First-principles data

## structurally distorted (100)-oriented cubic TaN with a bare surface, surface Ta atom (bonded to 5 N, and to Cl and Mo of the adsorbate; 0.5 Å below the adsorbate-free surface's top heavy atom; one of 2 alike) beside reacted MoOCl4 (split into Cl4Mo (on N and Ta) and O (on Ta)), coverage = 0.65/nm2
r2SCAN ΔSCF on r2SCAN+rVV10 geometries results
remark: its lab check passed, but had no case like this; the thin slab distorts; the surface is metastable, as it has a lower form; the slab is probably too thin, so it may be 0.4 eV off; other products may be lower
tantalum 4f7/2 core-electron binding energy shift (ΔCEBE) from the same level in the substrate: 0.07 eV
initial-state contribution to the substrate-referenced tantalum 4f7/2 binding-energy shift: -0.06 eV
Ta 4f7/2 XPS shift due to final-state effects, measured from the substrate's own peak: 0.13 eV